DFT results

Within r²SCAN, the 12 O atoms (those within 4 Å of the defect) at interstitial H (charge -1; as H on metal; nearest metals In at 1.9 Å, In at 2.3 Å, Ga at 3.2 Å, In at 3.2 Å and In at 3.3 Å) in InGaZnO4 (amorphous, low density, 5.53 g/cm³) (remark: not checked against measurements; a learned potential made the glass; usually not the lowest form at this charge; without the cell's charged background, about 0.2 eV higher per unit of positive charge) is found to have a mean initial-state O 1s binding-energy shift (relative to the same atoms without the defect) of -0.11 eV.

Within r²SCAN, the 11 O atoms (those within 4 Å of the defect) at an O vacancy (charge 0; the missing O was bonded to 2 Ga and 1 Zn; nearest metals Ga at 1.4 Å, Ga at 1.5 Å, Zn at 2.1 Å, Ga at 2.8 Å and Ga at 3.7 Å) in amorphous In-Ga-Zn oxide (In:Ga:Zn = 2:1:1) (remark: not checked against measurements; a learned potential made the glass) is found to have a mean initial-state O 1s binding-energy shift (relative to the same atoms without the defect) of 0.00 eV.

Within r²SCAN, the 11 non-hydroxyl O atoms (those within 4 Å of the defect) at interstitial H (charge +1; as a hydroxyl; nearest metals Zn at 2.5 Å, In at 2.5 Å, Zn at 2.7 Å, In at 2.8 Å and Ga at 3.5 Å) in amorphous oxide with a metal composition of In:Ga:Zn = 3:1:2 (remark: not checked against measurements; a learned potential made the glass; includes a lasting rearrangement of the glass; without the cell's charged background, about 0.2 eV higher per unit of positive charge) is found to have a mean initial-state O 1s binding-energy shift (relative to the same atoms without the defect) of 0.20 eV.

The 13 O atoms (those within 4 Å of the defect) at interstitial H (charge -1; as H on metal; nearest metals Ga at 1.5 Å, Ga at 2.2 Å, Ga at 2.8 Å, Ga at 3.1 Å and Ga at 3.7 Å) in amorphous indium gallium oxide with an atomic In:Ga ratio of 1:2 was studied in r²SCAN (remark: not checked against measurements; a learned potential made the glass; usually not the lowest form at this charge; includes a lasting rearrangement of the glass; without the cell's charged background, about 0.2 eV higher per unit of positive charge), where its mean initial-state O 1s binding-energy shift (relative to the same atoms without the defect) equals -0.19 eV.